Calculated properties

According to r2SCAN on r2SCAN+rVV10 geometries, a surface N atom (bonded to 3 Si; 1.6 Å below the surface's top heavy atom; one of 12 alike) of β-Si3N4(0001) with 6.0 Si-H and 6.0 NH per nm² has a Bader charge of N (ground state) of -2.32 e, a Bader charge of N (with the core hole, counting its charge) of -1.73 e and a range of the initial-state N 1s shifts over the like atoms (highest less lowest) of 0.05 eV. According to r2SCAN on r2SCAN+rVV10 geometries, an N atom (in C6H20HfN3O3Zr; bonded to 2 C and Hf; accepting an H bond from O; one of 3 alike) of the adsorbed product of the step Zr-O-H* + Hf(NMe2)4 → Zr-O-Hf(NMe2)3* + HNMe2 (earlier: ZrCl4 binds at O-H and loses Cl as HCl, then H2O replaces the grafted group's Cl with OH, releasing HCl (three times)) on α-cristobalite SiO2(101) slab with single (Q3) silanols at a coverage of 4.9 nm⁻² (surface coverage 0.61 nm⁻²) (remark: the product may have lower forms) has a Bader charge of N (ground state) of -1.29 e, a Bader charge of N (with the core hole, counting its charge) of -1.20 e, an adsorbate's gain of Bader electrons with the core hole (which overstates the charge transfer) of 0.14 and a range of the initial-state N 1s shifts over the like atoms (highest less lowest) of 0.14 eV. At the r²SCAN level, a vacancy of N in wurtzite AlN (P63mc) (charge -1) (remark: the ground state's spin is unsure; leaves out electrons in basins with no nucleus) shows a Bader charge of N (mean over 5 atoms 3.2 Å from the defect's centre) of -2.42 e, a Bader charge of N (one atom 3.3 Å from the defect's centre) of -2.43 e and a Bader charge of Al (one atom 4.8 Å from the defect's centre) of 2.40 e.